Calculations on an O atom (bonded to 2 In and 1 Zn at 1.91 to 2.18 Å) in a-InGaZnO$_4$ (low density, 4.75 g/cc) (quenched sample no. 3, free of defects) with LAK on r2SCAN geometries (remark: such values missed their lab check; a learned potential made the glass; the sign means little, as η is near 1) yield a quadrupole coupling C_Q of ¹⁷O of -2.98 MHz.